Computed values

Within mBEEF, a ScRhPtSn(100) slab (No. 119) (thickness t = 4.2 Å) is found to have an electron work function of 3.71 eV.

Within r²SCAN, N_O (next to 2 Bi and 1 In) in InBiO4 (No. 65) (on 1 of 16 sublattice sites) is found to have a unit-cell parameter a of 6.816 Å, a unit-cell parameter b of 7.104 Å, a c of 3.350 Å, an avg. dopant–NN distance (3 neighbors) of 2.221 Å and a ΔV_atom/V_atom of 1.110 %.

Within GGA-PBEsol, Cs_Rb (6-fold site) in Rb3RhH6 (No. 225) (on 1 of 12 sublattice sites) is found to have a ΔE_sub of 0.15 eV.

P_O (site 5 of 7) in Zn3Mo2O9 (No. 11) (on 1 of 36 sublattice sites) was studied in r2SCAN+D3(BJ) (remark: doubtful), where its calculated max. energy gap near E_F equals 1.388 eV.